First-principles data

Q: What does r2SCAN meta-GGA give for a neutral Au antisite on the Ag site in Au5Ag2 [P-1, #2] (calculated in a cell of 28 atoms)?
A: The mean radial shift ⟨Δr⟩ of the defect's first neighbours (negative if inward) is 0.004 angstrom and the greatest distance moved by any host atom is 0.012 angstrom.

Q: What does DFT (PBEsol) give for the neutral Pu vacancy in PuNi2Si2 [I4/mmm, #139] (calculated in a cell of 40 atoms)?
A: The mean radial shift ⟨Δr⟩ of the defect's first neighbours (negative if inward) is -0.015 angstrom and the greatest distance moved by any host atom is 0.040 angstrom.

Q: What does r2SCAN meta-GGA give for the neutral Au vacancy (next to 11 Au and 1 Ti) in TiAu8 [I4/mmm, #139] (calculated in a cell of 27 atoms)?
A: The mean radial shift ⟨Δr⟩ of the defect's first neighbours (negative if inward) is -0.058 angstrom and the greatest distance moved by any host atom is 0.185 angstrom.

Q: What does r2SCAN+D3(BJ) give for a neutral Ga vacancy (site 3 of 7) in Ga7AlTe4Se4 [P3m1] (48-atom cell)?
A: The mean radial shift ⟨Δr⟩ of the defect's first neighbours (negative if inward) is -0.327 angstrom and the greatest distance moved by any host atom is 1.381 angstrom.